amorphous Al37Si33B30 oxynitride with 24% N | r²SCAN (remark: a learned potential made the glass) | low-frequency dielectric constant 5.93
amorphous HfO2-SrO (molar ratio 58:42) | r²SCAN (remark: a learned potential made the glass) | low-frequency dielectric constant 15.2
amorphous Al2O3-Nb2O5-Sc2O3 (molar ratio 69:17:14) | r²SCAN (remark: a learned potential made the glass) | low-frequency dielectric constant 13.0
amorphous Si0.7Zr0.16Sr0.14O0.56N0.87 | r²SCAN (remark: a learned potential made the glass) | low-frequency dielectric constant 10.5